DFT results

(Be, W) co-doped rutile TiO$_2$ with 1 Be and 1 W on Ti sites in 8 formula units, lowest arrangement found, stress-free, space group P1 / r²SCAN+rVV10 (remark: not checked against measurements; the rutile cell is partly reconstructed) / largest displacement of O from its ideal site 0.29 Å